Task: estimate the GGA-PBEsol result for NaLiTe2 [P63/mmc].
Answer: DOS within ~0.2 eV of E_F 0.114 states/eV per atom